At the r2SCAN level, a neutral Pt-on-Cu antisite in Pt2CuAl in I4/mmm (32-atom cell) shows a mean outward shift of the defect site's first shell of neighbours of 0.034 Å and a largest shift of a host atom of 0.084 Å.
According to r2SCAN, V(Ir)[0] in LaTi2Ir2 in I4/mmm, No. 139 (25-atom cell) has a mean outward shift of the defect site's first shell of neighbours of 0.046 Å and a largest shift of a host atom of 0.053 Å.